Simulation summary

BaBr6Te (C2/m) by r2SCAN => hole mass (harmonic mean over directions) 0.352 m_e
Cu3K2P2Rb (R-3m) by r2SCAN => hole mass (harmonic mean over directions) 0.838 m_e
Rb4AuI2Cl (P-1) by r2SCAN (remark: doubtful) => hole mass (harmonic mean over directions) 3.514 m_e
W4Te7Se (Cm) by rev-vdW-DF2 (remark: doubtful) => hole mass (harmonic mean over directions) 1.441 m_e
CdHgTe5Zn3 (R3m) by LDA => hole mass (harmonic mean over directions) 0.128 m_e
PbIn2O4 (Fd-3m) by LDA => hole mass (harmonic mean over directions) 1.304 m_e
orthorhombic benzene (C6H6), +0.75% isotropic strain within the (010) plane by rVV10 => hole mass (harmonic mean over directions) 2.368 m_e, energy relative to the unstrained cell 0.025 meV/atom, mean in-plane stress, positive in tension 0.099 GPa
In5GaAlN7 (R3m), -1% uniaxial strain along [0001] by MS0 (remark: doubtful) => hole mass (harmonic mean over directions) 0.646 m_e